DFT results

compound & symmetry & method & result \\
\hline
Y2Co2Si2C & C2/m & r2SCAN meta-GGA & DOS at EF 0.50 per eV per atom \\
Sn₂GeS₄ & P2₁/c, No. 14 & r²SCAN+rVV10 & formation enthalpy -0.45 eV per atom \\
Ba2SrGa2As4 & C2/m & r²SCAN+rVV10 & conduction-band effective mass along b 0.12 mₑ; me* (8° from c*) 0.73 mₑ; electron mass 8° off the a-axis 1.6 mₑ \\
SrMgAu & P4/nmm, No. 129 & r2SCAN meta-GGA & volume 26.8 A^3/atom \\